Within PBEsol, the band of the Ge-H stretch of GeH bonded to Ge and two Si (2 modes per cell) at the reacting site before the step H* + H* → H2(g) (at the two atoms of one dimer (Ge-H and Ge-H)) on otherwise bare Si(001)-2×1 (lateral cell size 2.4 nm²) (remark: not checked against measurements; rough, from few k-points) is found to have an in-plane infrared intensity I_x + I_y per cell of 78 km/mol.